Calculated properties

## orthorhombic FeRe5 (space group Cmmm)
r2SCAN meta-GGA results
remark: doubtful: two programs disagree under PBEsol
D(E) averaged from about 0.2 eV below to about 0.2 eV above E_F: 0.712 states/eV per atom
largest local magnetic moment (spin contribution): 2.390 Bohr magnetons

## tetragonal Co5Pt2Fe2Mn (space group P4/mmm)
DFT (PBEsol) results
average volume per atom: 11.7 Å³ per atom

## trigonal MoNbSiC3 (space group P3m1), P3m1 site ordering, fraction of unlike pairs = 21%
TM results
remark: doubtful: a label or description may not fit the structure that was computed
D(E) averaged from about 0.4 eV below to about 0.4 eV above E_F: 0.475 states/eV per atom

## hexagonal KRbCs4As2 (space group P-6m2)
r2SCAN meta-GGA results
calculated bandgap energy: 0.27 eV

## Hf3Zr3PtSb2 (space group P-62m)
DFT (PBEsol) results
D(E) averaged from about 0.2 eV below to about 0.2 eV above E_F: 0.601 states/eV per atom

## orthorhombic GaPd2Ti2Sb (space group Ama2)
PET-OMat-S+D3(BJ) (machine-learned potential) results
average volume per atom: 18.2 Å³ per atom

## orthorhombic ReMo3S6Te2 (space group Imm2)
r²SCAN+D3(BJ) results
lattice parameter a: 3.228 angstrom
unit cell dimension b: 25.90 angstrom
c: 5.619 angstrom
ρ: 6.516 g/cc
mean nearest-neighbour (NN) spacing: 2.453 angstrom
minimum first-shell distance around Re: 2.407 angstrom

## tetragonal VHf2Ge2 (space group P4/mbm)
PET-OMat-S (machine-learned potential) results
shear modulus (VRH average): 85.99 GPa
Young's modulus (Voigt–Reuss–Hill average): 215.5 GPa
C11: 236.9 GPa
C12: 125.5 GPa
C13: 87.68 GPa
C33: 235.6 GPa